parallel-plate capacitor of wurtzite-type AlN(0001) with both W(110) plates grounded, 8 cation planes thick, bcc W strained to fit the film, abrupt single-domain model, polarized from bottom to top, with one N moved from the film's outermost layer into the electrode at the top interface, one per 42 Å², neutral cell, planes counted from the interface that the polarization points away from by r²SCAN+rVV10 (remark: not checked against measurements) => defect-induced band shift relative to the Fermi level in cation plane 7 -0.77 eV, defect-induced band shift relative to the Fermi level in cation plane 8 -0.32 eV